First-principles data

1. CuSO₄ (P4̄2c, no. 112): DFT (PBEsol) density of states N(E) averaged over approximately EF ± 0.4 eV 0.497 states/eV per atom, spin polarization P close to the Fermi level -53.55 %, largest local magnetic moment (spin contribution) 0.583 μB; vs lab value: CuSO4 (CuSO4 type, Pnma): ordered moment 0.8 μB (for Cu, neutron diffraction)
2. SrPdIn₄ (P2₁/m, no. 11), Ni_Pd defect, 1-in-4 replacement: DFT (PBEsol) density of states N(E) averaged over approximately EF ± 0.4 eV 0.394 states/eV per atom
3. ZrS (P4/nmm), Cr substituting for Zr, 1 in 16: r2SCAN meta-GGA density of states N(E) averaged over approximately EF ± 0.4 eV 0.545 states/eV per atom, spin polarization P close to the Fermi level -0.60 %, net spin magnetization integrated over the cell 4.072 μB, largest local magnetic moment (spin contribution) 3.752 μB
4. LaIn₂S₄ (Cmmm, no. 65): AM05 density of states N(E) averaged over approximately EF ± 0.4 eV 0.162 states/eV per atom
5. MgScRhIn₃ (Pmma, no. 51), Hf_Sc defect, 1-in-4 replacement: r²SCAN+SOC density of states N(E) averaged over approximately EF ± 0.4 eV 0.312 states/eV per atom
6. Cu₁₁Ga₃ (Pm, no. 6), In_Ga defect (site 1 of 2), 1-in-6 replacement: HSEsol density of states N(E) averaged over approximately EF ± 0.4 eV 0.232 states/eV per atom
7. Nb4Cu3 (Cmmm), Ta substituting for Nb (15-fold site), 1 in 16: WC density of states N(E) averaged over approximately EF ± 0.4 eV 0.901 states/eV per atom
8. Ca4Zn2N2BiSb (I4/mmm): PBEsol+D3(BJ) density of states N(E) averaged over approximately EF ± 0.4 eV 0.127 states/eV per atom